DFT (r2SCAN) predicts that SrPt4Si12 in Im-3 has a states at Fermi level with spin-orbit coupling of 0.46 per eV per atom.
DFT (r2SCAN) predicts that HfPt5Sb in #123 has a states at Fermi level with spin-orbit coupling of 0.47 per eV per atom.
DFT (r2SCAN) predicts that Rh2ZnSn in #123 has a states at Fermi level with spin-orbit coupling of 0.30 per eV per atom.
DFT (r2SCAN) gives ordered Sr0.75Ca0.25Sn4 in #44 a states at Fermi level with spin-orbit coupling of 0.51 per eV per atom.